DFT results

PBEsol gives AlScN2 (space group #8) a mean nearest-neighbour (NN) distance of aluminum for a coordination number of 6 of 2.114 Å.

r2SCAN gives Sc6AlGa3N10 (space group Amm2) a mean nearest-neighbour (NN) distance of aluminum for a coordination number of 6 of 2.158 Å.

PBEsol gives Al2InSc3N6 (space group #8) a mean nearest-neighbour (NN) distance of aluminum for a coordination number of 6 of 2.116 Å.

r2SCAN predicts that AlSc2YN4 (space group #25) has a mean nearest-neighbour (NN) distance of aluminum for a coordination number of 6 of 2.220 Å.

PBEsol gives GaAl2Li3O6 (space group #12) a mean nearest-neighbour (NN) distance of aluminum for a coordination number of 6 of 1.924 Å and a mean nearest-neighbour (NN) distance of gallium for a coordination number of 6 of 1.989 Å.

LDA gives InAlSc2N4 (space group #47) a mean nearest-neighbour (NN) distance of aluminum for a coordination number of 6 of 2.110 Å.

PBE gives In5Al3O12 (space group #1) a mean nearest-neighbour (NN) distance of aluminum for a coordination number of 6 of 1.966 Å.

PBEsol predicts that GaAlInSc2N5 (space group #12) has a mean nearest-neighbour (NN) distance of aluminum for a coordination number of 6 of 2.107 Å and a mean nearest-neighbour (NN) distance of gallium for a coordination number of 6 of 2.144 Å.